DFT results

When a Mo vacancy near the interface of amorphous SiO2 on monolayer MoS2 (3.1 Å into the monolayer MoS2 from interface 2, at a site bonded to 6 S) is calculated with TASK (remark: one site in one model; the carrier is trapped on other atoms nearby; the same calculation in HSE06 missed its lab check), the transition level above valence band of monolayer MoS2 (-1/-2) is 1.37 eV.